Calculated properties

C18H36F6N4NiO6S4 (P-1, #2) by r2SCAN+rVV10 shifted to the HSE06 gap -> refractive index at 589 nm (at 21° from c) 1.60, refractive index at 589 nm (at 41° from b) 1.63, refractive index at 589 nm (at 43° from a) 1.65
Cs4RuO5 (C2) by r2SCAN shifted to the HSE06 gap -> refractive index at 589 nm (along b) 1.93, refractive index at 589 nm (at 58° from a) 1.97, refractive index at 589 nm (at 19° from c) 2.16
Ba2BiScTi2O9 (Cmmm) by r2SCAN shifted to the HSE06 gap+SOC -> refractive index at 589 nm (along a) 2.55, refractive index at 589 nm (along b) 2.58, refractive index at 589 nm (along c) 2.56
PmBr2Cl (Cmcm, #63) by r2SCAN+rVV10 shifted to the HSE06 gap -> refractive index at 589 nm (along a) 2.09, refractive index at 589 nm (along b) 1.98, refractive index at 589 nm (along c) 2.10
C3H5N3O8 (Cmc21, #36) by r2SCAN+rVV10 shifted to the HSE06 gap -> refractive index at 589 nm (along a) 1.69, refractive index at 589 nm (along b) 1.71, refractive index at 589 nm (along c) 1.59
Mn3SnP4O16 (Pm, #6) by r2SCAN+U shifted to the HSE06 gap -> refractive index at 589 nm (nearly perpendicular to the ab plane) 1.39, refractive index at 589 nm (at 10° from a) 1.80, refractive index at 589 nm (along b) 1.89
OsTlOCl4 (C2/m, #12) by r2SCAN+rVV10 shifted to the HSE06 gap -> refractive index at 589 nm (at 3° from b) 6.03, refractive index at 589 nm (at 11° from c) 2.50, refractive index at 589 nm (at 30° from a) 2.37
V2Ta2PbO11 (R-3m, #166) by r2SCAN shifted to the HSE06 gap -> refractive index at 589 nm (across c) 2.15, refractive index at 589 nm (along c) 2.18
B2TeO5 (C2/c, #15) by r2SCAN+rVV10 shifted to the HSE06 gap -> refractive index at 589 nm (along a) 1.73, refractive index at 589 nm (perpendicular to the ab plane) 1.80, refractive index at 589 nm (along b) 1.82
moissanite-6H (SiC) by r2SCAN shifted to the HSE06 gap -> refractive index at 589 nm (across c) 2.56, refractive index at 589 nm (along c) 2.60 [experimental value: refractive index = 2.65 (6H, at 620 nm, in the basal plane, 293 K), refractive index = 2.68 (6H, at 620 nm, along c, 293 K)]
NaAgOsBr6 (P-31c) by r2SCAN+rVV10 shifted to the HSE06 gap -> refractive index at 589 nm (across c) 2.30, refractive index at 589 nm (along c) 2.91
MoAlBa2O6 (C2/m, #12) by r2SCAN+U shifted to the HSE06 gap -> refractive index at 589 nm (at 41° from a) 2.18, refractive index at 589 nm (at 40° from b) 2.28, refractive index at 589 nm (at 13° from c) 2.36
RbP2IO8 (C2/m) by r2SCAN shifted to the HSE06 gap -> refractive index at 589 nm (at 31° from a) 1.89, refractive index at 589 nm (along b) 1.99, refractive index at 589 nm (at 25° from c) 2.02
Rb2Na2GeS4 (C2/c) by r2SCAN+rVV10 shifted to the HSE06 gap -> refractive index at 589 nm (at 8° from c) 1.97, refractive index at 589 nm (along b) 1.98, refractive index at 589 nm (nearly perpendicular to the bc plane) 1.99
AmBa2S6 (P42/nmc, #137) by r2SCAN+rVV10 shifted to the HSE06 gap -> refractive index at 589 nm (across c) 1.40, refractive index at 589 nm (along c) 2.09
GaSBr (Pmn21, #31) by r2SCAN+rVV10 shifted to the HSE06 gap -> refractive index at 589 nm (along a) 2.20, refractive index at 589 nm (along b) 2.22, refractive index at 589 nm (along c) 2.23
Cs4Pb3Cl10 (I4/mmm) by r2SCAN shifted to the HSE06 gap+SOC -> refractive index at 589 nm (across c) 2.05, refractive index at 589 nm (along c) 2.01
EuKP3O9 (P-6c2, #188) by r2SCAN shifted to the HSE06 gap -> refractive index at 589 nm (across c) 1.53, refractive index at 589 nm (along c) 1.57
OsRb2F8 (Imm2, #44) by r2SCAN shifted to the HSE06 gap -> refractive index at 589 nm (along a) 1.59, refractive index at 589 nm (along b) 1.59, refractive index at 589 nm (along c) 1.55
ordered Cs1.5K0.5CoCl4 (P-3m1, #164) by r2SCAN+U+rVV10 shifted to the HSE06 gap -> refractive index at 589 nm (across c) 1.63, refractive index at 589 nm (along c) 1.67
InMn2O5 (Pbam, #55) by r2SCAN+U shifted to the HSE06 gap -> refractive index at 589 nm (along a) 2.27, refractive index at 589 nm (along b) 2.43, refractive index at 589 nm (along c) 2.45
C8H12FeK2N12 (R-3, #148) by r2SCAN+rVV10 shifted to the HSE06 gap -> refractive index at 589 nm (across c) 1.71, refractive index at 589 nm (along c) 1.63
LuHCl2 (P63/mmc, #194) by r2SCAN+rVV10 shifted to the HSE06 gap -> refractive index at 589 nm (across c) 2.06, refractive index at 589 nm (along c) 1.95
In3Sc2TmSe6 (C2/m, #12) by r2SCAN+rVV10 shifted to the HSE06 gap -> refractive index at 589 nm (along a) 3.60, refractive index at 589 nm (along b) 3.61, refractive index at 589 nm (perpendicular to the ab plane) 4.17